Calculated properties

Crystal  Space group  Method  Result
orthorhombic AsPd$_{4}$Sb  Cmc2$_{1}$  r2SCAN+rVV10  calculated density 10.52 g/cm3; energy relative to the most stable decomposition products 0 meV per atom; E$_{coh}$ 4.37 eV per atom; electronic DOS g(E$_{F}$) 0.25 per eV per atom
Li4CoMn3(PO4)4  Pm  r2SCAN+U, with HSE06's ε∞  total (electronic + ionic) dielectric constant 9.0
tetragonal SiTaZr  I4/mmm  DFT-r2SCAN  r2SCAN resistivity of a square wire of width 8 nm at 300 K 36.8 μΩ-cm
cubic Mn$_{2}$NiTe$_{4}$  Fd-3m  DFT-r2SCAN  maximum on-site magnetic moment 3.92 μ_B; μ_0M_s 0.42 T; spin polarization ratio at the Fermi energy (absolute value) 77 %; E(lowest non-FM order) − E(FM) 56 meV per magnetic atom